Compound	System	Functional	Remark	Electric quadrupole interaction constant C_Q(⁶⁷Zn) [MHz]
amorphous InGaZnO4 of low density (5.24 g/cm³)	Zn atom (bonded to 4 O; 3.29 Å from the defect) at interstitial H (charge -1; as H on metal; nearest metals Ga at 1.6 Å, Zn at 3.1 Å, Zn at 3.2 Å, Ga at 3.2 Å and Zn at 3.3 Å)	HSE06 on r2SCAN geometries	such values missed their lab check; a learned potential made the glass; usually not the lowest form at this charge	-19.9